r²SCAN molecular dynamics run on Si0.5Ge0.5(100)-(2×1), with one H on each dimer atom, then modified (H replaced by Cl: 0.8 per nm²), recoil ejection of SiCl from the surface, kick along the outward normal to the group SiCl as a whole, which has 3 Si-Ge bonds to the surface and whose Si lies 1.94 Å below the highest atom, 1.22 nm² cell at 0 K, one trajectory after a recoil of 8.045 eV finished: normal component of the SiCl kinetic energy after 128.96 fs = 0.75 eV, normal component of the SiCl kinetic energy after 164.16 fs = 0.49 eV